Calculations on a (001)-oriented surface of MoSi2-type AlAu2 (17.5 Å slab) with DFT (PBEsol) (remark: doubtful) yield a density of states within about 0.2 eV of the Fermi energy of 0.252 states/eV per atom.

Calculations on a (111)-oriented surface of Ru-Pt compound Ru3Pt (space group Pm-3m) (8.8 Å slab) with DFT (PBE) yield a density of states within about 0.2 eV of the Fermi energy of 1.329 states/eV per atom.

With DFT (r2SCAN), we obtain for a slab model of the (100) surface of ordered Ta0.8Nb0.2C (approximately 9 Å thick, {211} in cubic notation, with titanium replacing the outermost tantalum) a density of states within about 0.2 eV of the Fermi energy of 0.277 states/eV per atom, a spin polarization near the Fermi level of -25.53 % and a largest local spin magnetic moment μ_spin of 0.206 μ_B.

With DFT (PBE), we obtain for a Sn-on-Al substitution (site 2 of 3) in ordered Ga0.5Al1.5O3 (space group R3) (8.33% Sn doping) a M_tot per cell of 0.924 μ_B and a largest local spin magnetic moment μ_spin of 0.316 μ_B.

Calculations on neutral interstitial Cu in zinc blende indium nitride (In-rich limit, 32-atom supercell) with WC (remark: doubtful: it includes the strain energy of another functional's geometry) yield a formation energy E_f of 2.35 eV.

Calculations on the (010) surface of WMo (space group Cmmm) (4.5 Å film) with WC yield a density of states within about 0.2 eV of the Fermi energy of 1.012 states/eV per atom.

With rev-vdW-DF2, we obtain for a 2D sheet of GeBiSbTe4 (space group Cm) (1-layer-thick film) (remark: doubtful) an electron affinity (EA) of 5.05 eV.

Calculations on a (11-20)-oriented surface of ordered Sn0.5Ge0.25Si0.25 (space group R3m) (slab thickness 8.6 Å, H-passivated) with HSEsol yield a VBM depth below vacuum of 4.92 eV.

Calculations on a 2D sheet of HfZrSe2Te2 (space group P2/m) (2-layer) with rev-vdW-DF2 yield a theoretical band gap Eg of 0.00 eV.

Calculations on ordered Sn0.5Ge0.5 (space group P6_3/mmc) with DFT (PBEsol) yield a length of lattice vector a of 3.863 angstrom, a length of lattice vector c of 7.230 angstrom, a density ρ of 6.801 g/cc, a mean distance to the closest neighbouring atom of 2.871 angstrom and a min. internuclear distance of 2.871 angstrom.

Calculations on a Sb-on-W substitution in niobium tungsten oxide NbWO4 (space group P-6m2) (1-in-4 doping, with +1.5% equibiaxial strain parallel to (0001)) with PBE+D3(BJ) (remark: doubtful) yield a substitution energy E_sub of 5.31 eV.

With DFT (PBE), we obtain for a (110)-oriented surface of ordered Ge0.5Si0.5O2 (space group I4_1md) (4.3 Å slab) a theoretical lowest direct bandgap of 3.082 eV.

With PW91, we obtain for a Mo-on-Sb substitution in Na3SbSeS3 (space group R3m) (1-in-4 replacement) (remark: doubtful: it includes the strain energy of another functional's geometry) a substitution energy E_sub of -1.08 eV.

Calculations on Fe substituting for Zn (site 2 of 3) in CdZnO2 (space group P3m1) (1 in 9) with LDA+U (remark: doubtful: the moment doesn't fit the electron count, so bands are partly filled on this k-mesh) yield a M_tot per cell of 5 μ_B and a largest local spin magnetic moment μ_spin of 4.222 μ_B.

With DFT (PBEsol), we obtain for a neutral Y vacancy in CsCl-type YCu (supercell of 32 atoms) a density of states within about 0.4 eV of the Fermi energy of 0.720 states/eV per atom.

Calculations on Si5C (space group I-4m2) with vdW-DF-cx yield a density of states within about 0.4 eV of the Fermi energy of 0.088 states/eV per atom.